Calculated properties

Q: What does rev-vdW-DF2 give for subsurface interstitial N under the Si-terminated NbSi2(10-12) surface (the most weakly bound atom of an adsorbed layer of 4.9 N atoms/nm² (5 per cell), with the others left on the surface, most stable site up to 2.15 Å deep)?
A: The lowest of the three vibrational frequencies of N (host atoms fixed) is 380 cm⁻¹, the vibrational wavenumber of N in the frozen host (intermediate mode of three) is 494 cm⁻¹ and the highest of the three N normal-mode frequencies in a rigid host is 628 cm⁻¹.

Q: What does rev-vdW-DF2 give for atomic nitrogen on Mo(100) (1.3 × 10¹⁴ N atoms/cm², lowest-energy position) (remark: run without spin, though it may be magnetic)?
A: The lowest of the three vibrational frequencies of N (host atoms fixed) is 383 cm⁻¹, the vibrational wavenumber of N in the frozen host (intermediate mode of three) is 385 cm⁻¹ and the highest of the three N normal-mode frequencies in a rigid host is 487 cm⁻¹.

Q: What does rev-vdW-DF2 give for TiSi2(131) (C54 structure) with mixed Si/Ti termination and subsurface interstitial N (a < b < c setting, N coverage 1.4 nm⁻², lowest-energy site at 2.15–4.3 Å depth)?
A: The lowest of the three vibrational frequencies of N (host atoms fixed) is 324 cm⁻¹, the vibrational wavenumber of N in the frozen host (intermediate mode of three) is 668 cm⁻¹ and the highest of the three N normal-mode frequencies in a rigid host is 735 cm⁻¹.

Task: estimate the rev-vdW-DF2 result for the transition state of nitrogen in-diffusion at the aluminum-terminated Al3Ti(110) surface (N loading 5.7 atoms/nm² (4 per cell), one atom—the most weakly bound—between its preferred sites ≤ 2.15 Å and 2.15–5 Å deep, rest of the layer on the surface).
Answer: N vibrational frequency (lower of two transverse modes, frozen lattice) 445 cm⁻¹ and N vib. freq. (fixed host, higher of 2 modes ⊥ to path) 663 cm⁻¹